{"compound": "NiAl (nickel monoaluminide)", "space_group": "#221", "system": "random substitution of aluminum by vanadium, 2.8 per 100 lattice sites, or 6% of the Al sites, begun with parallel moments", "method": "r²SCAN on PBEsol geometries", "remark": "this functional tends to overestimate metals' moments", "g(EF), electronic density of states per atom at the Fermi level [states/(eV atom)]": 0.42}
{"compound": "W", "space_group": "Im-3m", "system": "randomly placed Mg atoms on W sites, 6.0 per 100 lattice sites", "method": "r²SCAN on PBEsol geometries", "g(EF), electronic density of states per atom at the Fermi level [states/(eV atom)]": 0.42}
{"compound": "Co₂Si (dicobalt silicide)", "space_group": "#62", "system": "disorder due to antisite defects, long-range order parameter 0.74, where 1 is ordered and 0 random, begun with parallel moments", "method": "LDA on PBEsol geometries", "remark": "any ferromagnetism of this host is weak, and may not be real", "g(EF), electronic density of states per atom at the Fermi level [states/(eV atom)]": 0.92, "ΔE per atom with respect to the ideal crystal [eV atom⁻¹]": 0.149}
{"compound": "TiSi2", "space_group": "Cmcm", "system": "free-standing 0.45 nm diameter [001] nanowire, 4 atoms per repeat, as TiSi3", "method": "PBEsol on rescaled r²SCAN geometries", "remark": "partly reconstructed from the ideal cut", "g(EF), electronic density of states per atom at the Fermi level [states/(eV atom)]": 0.790}
{"compound": "ScAl", "space_group": "#221", "system": "substrate-free layer, 0.51 nm thick, parallel to the (100) plane, 3 atomic layers, both faces Al-terminated", "method": "PBEsol on rescaled r²SCAN geometries", "g(EF), electronic density of states per atom at the Fermi level [states/(eV atom)]": 0.820}